Calculated properties

* Zn2Te3O8 (C2/c), Zn vacancy: HSE06 transition level above valence band (+2/0) 0.96 eV, transition level below conduction band (+2/0) 3.79 eV, transition level above valence band (0/-2) 1.52 eV, transition level below conduction band (0/-2) 3.23 eV
* Mg2PdF8 (C2/m), (001) surface, ending in 2 F over MgF2, from the bulk band edges: r2SCAN ionization energy 9.3 eV
* La2MgTiO6 (lanthanum magnesium titanate) (P21/c), Al substitutional on Ti (AlTi): r2SCAN with HSE06 band edges emission width at 300 K (electron capture at charge 0) 0.66 eV
* β-yttrium trialuminide(01-12) surface (R-3m), outermost layer Al, subsurface Y: r2SCAN work function 3.9 eV
* Ir3Si5 (P21/c), (010) surface, ending in half a plane of Ir2Si2 over Si, 2 Ir, Si, Si, 2 Si, 2 Ir, Si, Si, Ir, 2 Si, 2 Si, Ir, Si, Si, 2 Ir, 2 Si, Si, Si, 2 Ir, Si, Ir2Si2 and Si, from the bulk band edges: r2SCAN electron affinity 3.7 eV
* Zn4O3S(110) surface (I-42m), outermost layer Zn2OS, subsurface Zn and, on the other side, outermost layer Zn, subsurface 2 O: r2SCAN mean surface energy 0.82 J/m², filled surface states above valence top 0.11 eV, mean tensile surface stress averaged over directions -0.2 N/m
* InGaZnO4 (IGZO) (P2/m), Sn–vacancy defect pair (SnIn–VGa), alloy with ordered site occupancy: HSE06 (remark: the host may rearrange around Sn_In–v_Ga(+1)) metastable transition level above valence band (+1/0) 1.52 eV, metastable transition level below conduction band (+1/0) 1.46 eV
* BaSi2P2 (P42mc), As substitutional on P (AsP), at the chemical potential limit most favorable to the defect: r2SCAN with HSE06 band edges formation energy with Fermi level at valence band top (charge 0) 0.10 eV